crystal, case, functional, remark, "total energy gain from adding 2 free H atoms, with the Fermi level at the top of the valence band of amorphous InGaZnO₄ [eV]", "total energy gain from adding 2 free H atoms, with the Fermi level in the middle of the gap of amorphous InGaZnO₄ [eV]"
an O vacancy with added 2 H near the interface of amorphous SiO2 on amorphous InGaZnO4 (model 2), 0.5 Å into the amorphous SiO2 from interface 2, HISS, one site in one model; includes a wider rearrangement of the stack; the passivant doesn't stay bonded at the defect; not checked against measurements, 11.05, 7.50